rutile MoO2 (P42/mnm) (started as P21/c) was studied in GGA-PBEsol, where its formation energy equals -1.9 eV per atom. Experiment gives MoO2 (P42/mnm) a formation enthalpy of -130 kcal/mol (tetragonal, TiO2 type, 298 K).

Within rev-vdW-DF2, a 2D sheet of ordered SnS0.5Se0.5 (remark: doubtful) is found to have an ionization energy of 4.6 eV.

Cu1 Fe1 O12 V4 (#2) was studied in DFT-LDA (remark: without LO-TO splitting), where its highest zone-center phonon equals 967 cm⁻¹.

Within PET-OMat-S (machine-learned potential), Co2WMoO8 (P2) (-2.4% uniaxial strain along [100]) is found to have a volume of 11 Å³ per atom.

Mg1 O2 Sn1 (#99) (under 2 GPa pressure) was studied in r2SCAN+D3(BJ), where its change in volume equals -7.265 %.

Within WC, Pb4SnSe5 (I4/mmm) (-0.8% uniaxial strain along [001]) (remark: doubtful: the gap is so narrow that the bands may be crossed or inverted) is found to have a calculated smallest direct gap of 0.143 eV.

Within GFN1-xTB (tight binding), GaAlAs2 (P3m1) is found to have a volume of 23 Å³ per atom.

Within DFT-LDA, CsKCdSe2 (P-4m2) is found to have a formation energy of -0.7 eV per atom.